{"compound": "short-circuited W(110)/Pca2_1-Hf₀.₅Zr₀.₅O₂(001)/W(110) heterostructure", "system": "8-cation-layer film, cation-ordered, strained bcc W electrodes matching the film, abrupt single domain, cubic fluorite taken as zero polarization, Nb in place of W in the top electrode's first plane, the top interface at the tail of P", "method": "r²SCAN+rVV10", "remark": "not checked against measurements", "fraction of the bulk out-of-plane polarization retained at the center of the film [%]": 114}
{"compound": "an extra O atom in amorphous W64B20N16", "system": "mean over cells", "method": "r²SCAN on a learned potential's geometries", "remark": "an unconverged hop may be higher; a learned potential made the glass", "mean jump length along the easiest percolating path [Å]": 1.3}
{"compound": "gaseous SiHF2Cl", "system": "name: chlorodifluorosilane", "method": "binary-encounter-Bethe (BEB) theory on G0W0 levels//ωB97X-D3(BJ)", "remark": "this method missed its lab check", "peak electron-impact total ionization cross section (TICS) [Å²]": 7.96}
{"compound": "hexagonal lanthanum oxide", "space_group": "P-3m1", "system": "Ge_{La}-Ge_{La}, charge -1, spin 1/2, about C1 symmetry, nucleus: Ge with 3 O at 1.78 to 1.82 Å, part of the defect and with the most spin", "method": "HSE", "remark": "this charge is never the stable one", "C_Q(⁷³Ge) [MHz]": 16.3, "EFG asymmetry parameter η": 0.29, "site spin magnetisation (Voronoi-cell integration) [electrons]": 0.507, "local s-channel spin population (PAW-sphere projection) [electrons]": 0.146, "spin-up minus spin-down p occupation in the atom's PAW sphere [electrons]": 0.160, "d contribution to the site's PAW-sphere spin magnetisation [electrons]": 0.011}
{"compound": "N vacancy with extra Cl near the Si₃N₄/SiO₂ interface", "system": "distance from interface 1 into the amorphous SiO₂: 1.1 Å", "method": "HSE", "remark": "one site in one model; this method missed its lab check", "trap energy E_T − E_V for the +2/0 transition, with respect to the a-Si₃N₄ valence band [eV]": 2.05}
{"compound": "bare (001) face of tetragonal W₂N adopting the β-Mo₂N structure", "system": "ordered monolayer of the carboxylic acid C9H18O2 (R-COOH → RCOO* + ½ H2, R = octyl)", "method": "r²SCAN+rVV10 on rev-vdW-DF2 geometries", "remark": "this kind of calculation missed its lab check", "grafting density σ with the lower energy per molecule (tested at 3.64 and 5.46) [molecules/nm²]": 5.46}
{"compound": "single niobium atom in place of Si in the top plane of the Si/Ti-terminated C54 TiSi₂ (131) surface", "system": "cell edges a₀ < b₀ < c₀", "method": "RPBE on rescaled rev-vdW-DF2 geometries", "remark": "the same calculation in rev-vdW-DF2 missed its lab check on pure metals", "energy to replace one silicon atom with niobium using the elemental solids as reservoirs [eV]": 1.36, "segregation energy relative to the equivalent site 4.6 Å below the surface (negative if this site is favored) [eV]": -0.06}
{"compound": "an O vacancy near the interface of amorphous SiO2 on monolayer MoS2", "system": "3.2 Å into the amorphous SiO2 from interface 1, total charge 0, reaction: Si-Si + H2O → Si-OH + H-Si", "method": "HSE06+D3(BJ)", "remark": "one path at one site in one model; an end point may not be fully relaxed; may include a change elsewhere in the stack; not checked against measurements", "activation energy for the reverse reaction, E_a,r [eV]": 2.43}
{"compound": "zinc-blende SiGe", "system": "Cr_{Si} defect, an ordered alloy, charge 0, spin 1, about Td symmetry, nucleus: Ge with 3 Si at 2.39 Å and 1 Cr at 2.48 Å, 2.48 Å from the atom with the most spin, mean of 4 alike", "method": "DD-PBE0 on HSE06 geometries", "remark": "may be spin-contaminated", "site spin magnetisation (Voronoi-cell integration) [electrons]": -0.137}
{"compound": "amorphous Ga-Zn oxide (Ga:Zn = 1:1)", "system": "Zn atom (bonded to 4 O; 3.36 Å from the defect) at an O vacancy (charge +2; the missing O was bonded to 3 Ga; nearest metals Ga at 1.8 Å, Ga at 1.8 Å, Ga at 2.3 Å, Zn at 3.3 Å and Zn at 3.4 Å)", "method": "r²SCAN", "remark": "not checked against measurements; a learned potential made the glass; includes a lasting rearrangement of the glass; without the cell's charged background, about 0.2 eV higher per unit of positive charge; with the core hole its sign may differ", "initial-state zinc 1s core-electron binding energy minus its mean value in the film without defects [eV]": 0.21, "initial-state Zn 1s core-level binding energy shift relative to the same atom in the defect-free structure [eV]": -0.09}
{"compound": "amorphous InGaZnO4", "system": "Zn atom (bonded to 5 O; 3.26 Å from the defect) at an O vacancy with one H 2.3 Å away (charge +1; as H on metal; the missing O was bonded to 1 In, 1 Ga and 2 Zn; the metals nearest to the vacant site are Ga at 2.0 Å, Zn at 2.2 Å, Zn at 2.4 Å, In at 3.0 Å and Ga at 3.1 Å)", "method": "HSE06 on r²SCAN geometries", "remark": "such values missed their lab check; a learned potential made the glass", "C_Q(⁶⁷Zn) [MHz]": 16.3}
{"compound": "adsorbate-free Pt(111)", "system": "surface Pt atom (bonded to 9 Pt, and to Mo of the adsorbate; 0.1 Å above the adsorbate-free surface's top heavy atom) beside the adsorbed product of the step MoOCl4 → MoOCl3* + Cl*, areal coverage of 0.94 per square nanometer", "method": "r²SCAN+rVV10", "remark": "the program warned about the relaxation's electronic state; the product may have lower forms", "shortest Pt–Pt bond [Å]": 2.72, "longest Pt-Pt bond distance [Å]": 2.85, "d(Pt–Mo_ads) [Å]": 2.51}